[r2SCAN] fcc Ag, -0.8% uniaxial deformation along [111]: resistivity at 300 K = 1.8 μΩ cm [measured: unstrained Ag (Fm-3m): resistivity = 1.6 μΩ cm (300 K)]
[r2SCAN] VTa5 in #65: resistivity at 300 K = 24.2 μΩ cm